Relaxed structures from a DFT study of B on Si's site next to a vacancy of O in HfSiO4 (I41/amd)

They can include metastable forms, forms that only their symmetry keeps from distorting, and reference structures, such as a clean host or a free molecule. Many lattices were held, and may come from another functional. Learned potentials proposed many of the starting structures, and made any amorphous part.

A supercell with the defect (1 B, 30 Hf, 119 O and 29 Si atoms, charge +2, net moment 1 μB), relaxed in HSE06:
179
Lattice="9.8718 3.2906 8.9562 3.2906 -9.8718 -8.9562 -3.2906 9.8718 -8.9562" pbc="T T T"
O -0.002 0.46 -16.839
Si -0.002 1.657 -15.698
O 1.208 -1.636 -15.231
O 1.209 1.633 -14.617
Hf 3.288 1.653 -14.187
O 3.299 -0.426 -13.772
O -0.018 3.733 -13.098
Si 3.292 -1.635 -12.683
Hf 0.006 1.655 -12.688
O 2.073 -4.915 -12.291
O 2.082 1.656 -12.284
O 4.513 1.654 -12.276
O 2.079 -1.632 -11.605
O 4.508 -1.632 -11.606
Si 3.284 -4.879 -11.211
Si 3.295 1.658 -11.199
Hf 0.017 4.941 -11.194
O 0.002 0.44 -10.78
O 6.605 0.437 -10.787
O -0.014 2.866 -10.787
O 6.598 2.863 -10.781
O 3.284 -6.101 -10.123
O 3.285 -3.691 -10.109
O 3.302 0.449 -10.112
O 3.3 2.867 -10.113
Hf 3.288 -8.062 -9.716
Hf 3.294 -1.617 -9.7
Si 6.616 1.648 -9.705
Si -0.001 1.653 -9.701
Hf 3.292 4.938 -9.699
O 1.217 -1.636 -9.296
O 5.381 -1.633 -9.297
O -1.229 4.928 -9.289
O 1.204 4.942 -9.296
O 5.379 4.938 -9.292
O 7.89 1.637 -8.681
O -1.306 8.218 -8.681
O 5.364 -4.926 -8.619
O 1.214 1.662 -8.621
O 5.418 1.651 -8.606
Hf 3.289 -4.879 -8.189
Si 6.592 -1.639 -8.213
Hf 3.294 1.66 -8.217
Si -0.006 4.942 -8.21
Si 6.589 4.935 -8.207
Hf 9.873 1.676 -8.035
O 3.291 -6.983 -7.81
O 3.291 -2.83 -7.79
O 3.293 -0.41 -7.794
O 3.295 3.727 -7.798
O 3.287 6.15 -7.799
O 6.584 -2.85 -7.13
O 6.6 -0.415 -7.142
O -0.001 3.734 -7.121
O 6.601 3.712 -7.134
O 6.585 6.145 -7.118
O -0.014 6.167 -7.139
Hf 6.58 -4.934 -6.716
Si 3.295 -1.618 -6.707
Hf 6.547 1.647 -6.691
Hf 0.003 1.656 -6.723
Si 3.291 4.939 -6.714
Hf 0.037 8.231 -6.691
O 2.074 -4.916 -6.305
O 4.499 -4.917 -6.301
O 2.073 1.653 -6.309
O 4.498 1.654 -6.299
O 8.666 1.654 -6.275
O 2.086 8.224 -6.297
O 4.511 8.225 -6.308
O 8.665 -1.598 -5.681
O 8.66 4.925 -5.661
O 2.079 -1.632 -5.621
O 4.508 -1.626 -5.628
O 2.075 4.945 -5.634
O 4.506 4.937 -5.633
Si 3.285 -4.921 -5.22
Hf 6.586 -1.646 -5.236
Si 3.277 1.65 -5.22
Si 9.873 1.653 -5.172
Hf -0.001 4.943 -5.232
Hf 6.582 4.941 -5.226
Si 3.307 8.23 -5.219
O 6.577 -6.146 -4.818
O 6.59 -3.719 -4.819
O 0.001 0.424 -4.82
O 6.574 0.434 -4.82
O -0.007 2.859 -4.792
O 6.575 2.856 -4.812
O 0.007 7.023 -4.814
O 6.587 7.028 -4.78
O 9.887 -3.717 -4.151
O 3.276 -3.71 -4.134
O 3.276 0.435 -4.138
O 9.874 0.433 -4.122
O 3.27 2.858 -4.133
O 9.872 2.872 -4.121
O 3.314 7.022 -4.13
O 3.311 9.445 -4.137
Si 6.583 -4.932 -3.736
Hf 3.302 -1.636 -3.719
Hf 9.868 -1.641 -3.742
Si -0.003 1.628 -3.734
Si 6.58 1.64 -3.728
Hf 3.288 4.939 -3.73
Si 6.585 8.266 -3.727
O 7.793 -1.651 -3.335
O 1.155 -1.621 -3.285
O 5.362 -1.648 -3.322
O 5.366 4.907 -3.319
O 7.798 4.913 -3.328
O 1.213 4.961 -3.32
O 5.369 -4.931 -2.654
O 7.796 -4.934 -2.652
O 7.793 1.634 -2.65
O 1.188 1.597 -2.615
O 5.364 1.634 -2.65
O 5.397 8.291 -2.602
O 7.773 8.292 -2.602
Si 6.585 4.858 -2.256
Hf 9.858 -4.932 -2.238
Si 6.581 -1.656 -2.248
Hf 3.3 1.649 -2.238
Hf 9.872 1.649 -2.221
Hf 3.281 8.228 -2.237
O 3.271 -2.855 -1.828
O 9.885 -2.86 -1.834
O 3.274 -0.43 -1.828
O 9.87 -0.435 -1.828
O 3.274 3.722 -1.823
O 3.308 6.152 -1.824
O 6.576 -2.864 -1.16
O 6.575 -0.448 -1.158
O 6.584 3.678 -1.15
O 6.585 6.075 -1.162
Hf 6.584 8.014 -0.761
Si 3.258 -1.643 -0.749
Si 9.873 -1.647 -0.748
Hf 6.577 1.613 -0.743
Si 3.291 4.938 -0.742
O 11.102 -4.933 -0.332
O 2.057 1.644 -0.336
O 4.492 1.636 -0.338
O 8.655 1.639 -0.339
O 4.525 8.219 -0.336
O 8.658 -1.655 0.334
O 11.088 -1.645 0.336
O 4.509 4.93 0.338
O 8.655 4.94 0.338
O 4.457 -1.643 0.35
Hf 6.581 -1.657 0.739
Si 3.28 1.641 0.745
Si 9.872 1.648 0.732
Hf 6.582 4.874 0.776
O 6.583 9.441 1.018
O 6.582 6.994 1.149
O 6.579 0.412 1.164
O 6.583 2.831 1.169
O 3.269 0.42 1.819
O 9.875 0.436 1.817
O 3.286 2.855 1.826
O 9.87 2.861 1.816
Hf 9.87 -1.649 2.234
Si 6.584 8.254 2.189
Si 6.579 1.619 2.252
O 5.372 4.921 2.653
O 7.797 4.921 2.65
O 5.366 1.631 3.33
O 7.794 1.635 3.337
O 7.793 8.275 3.275
Hf 9.873 1.647 3.666
Si 6.586 4.932 3.736
O 9.872 -0.408 4.139
O 6.592 3.722 4.822
Hf 6.572 1.648 5.239
O 8.719 1.673 5.671
B 9.873 1.823 6.335
O 8.677 4.887 6.341
O 9.873 2.202 7.693
